Crystal; Space group; Case; Functional; Remark; Static dielectric constant κ
orthorhombic BaS3; Aea2, No. 41; +2.4% strain applied along the [010] axis; PBEsol; doubtful; 10